Calculations on In<sub>5</sub>GaAl<sub>2</sub>As<sub>8</sub> (space group No. 38) with DFT (PBEsol) yield an enthalpy of mixing ΔH<sub>mix</sub> from the I-42m end members In<sub>3</sub>AlAs<sub>4</sub> and Ga<sub>3</sub>AlAs<sub>4</sub> of 9.800 meV per atom.